Calculations on FeCaSbO5 (C2/c) with r2SCAN+rVV10 yield a maximum atom-resolved spin moment of 3.828 Bohr magnetons. With SevenNet-l3i5 (machine-learned potential), we obtain for a (001)-oriented Bi2SSe2 surface (Pnma) (17.3 Å thin film) a surface energy σ of 0.16 J/m^2. With DFT-r2SCAN, we obtain for Bi(Mg) in Y2MgTe4 (I41/amd) (1 out of 4) a substitution energy of 3.00 eV. With DFT-r2SCAN, we obtain for V(O)⁰ (site 2 of 8) in TiZrGe2O8 (Cm) (simulation box of 36 atoms) a calculated maximum bandgap in the neighbourhood of the Fermi energy of 2.191 eV and a calculated HOMO-LUMO gap of 2.191 eV.